First-principles data

monoclinic ordered Ba<sub>0.5</sub>Sr<sub>0.5</sub>TiO<sub>3</sub> (Cm, #8), neutral Ti monovacancy (V<sub>Ti</sub>) (site 1 of 2), relative to the pure elements, supercell of 30 atoms by AM05 (remark: doubtful: it includes the strain energy of another functional's geometry) => formation energy 14.81 eV
monoclinic Si<sub>3</sub>CGe<sub>2</sub> (Cm, #8), neutral Ge-on-C antisite defect (Ge<sub>C</sub>), relative to the pure elements, supercell of 30 atoms by LDA (remark: doubtful: it includes the strain energy of another functional's geometry) => formation energy -1.07 eV
tetragonal ScZr<sub>2</sub>C<sub>3</sub> (I4/mmm, #139), neutral Sc monovacancy (V<sub>Sc</sub>), relative to the pure elements, supercell of 30 atoms by LDA => formation energy 8.55 eV
hexagonal Ca<sub>3</sub>VCAs<sub>2</sub> (P-6m2, #187), neutral vanadium monovacancy (v<sub>V</sub>), relative to the pure elements, supercell of 28 atoms by PBE => formation energy 0.65 eV
cubic Mo<sub>6</sub>PtAl (Pm-3, #200), neutral Pt monovacancy (V<sub>Pt</sub>), relative to the pure elements, supercell of 32 atoms by PET-OMat-S (machine-learned potential) => formation energy 3.87 eV
InGaNAs (P3m1), neutral Cu interstitial, 32-atom cell, from the pure elements by PET-MAD-S 1.6 (machine-learned potential) => formation energy 1.11 eV
tetragonal AgCuIn<sub>4</sub> (I422, #97), neutral In-on-Cu antisite defect (In<sub>Cu</sub>), relative to the pure elements, supercell of 24 atoms by r²SCAN => formation energy 0.35 eV
monoclinic ordered In<sub>0.5</sub>Sc<sub>0.5</sub>N (Cm, #8), neutral native N interstitial (N<sub>i</sub>), relative to the pure elements, supercell of 36 atoms by PBEsol => formation energy 2.50 eV
MnB2 (P6/mmm), neutral B vacancy, 24-atom cell, B-rich by PET-OMat-S (machine-learned potential) => formation energy 0.40 eV
YTiGe (P4/nmm), neutral Ti vacancy, 24-atom cell, from the pure elements by MACE-MPA-0 (machine-learned potential) => formation energy 1.74 eV
In3AlO6 (R3), neutral Li interstitial, 40-atom cell, from the pure elements by r²SCAN (remark: doubtful: it includes the strain energy of another functional's geometry) => formation energy 0.21 eV
tetragonal Ba<sub>4</sub>In<sub>2</sub>S<sub>5</sub>Te<sub>2</sub> (P4/mbm, #127), neutral In monovacancy (V<sub>In</sub>), relative to the pure elements, supercell of 26 atoms by PBE => formation energy 4.30 eV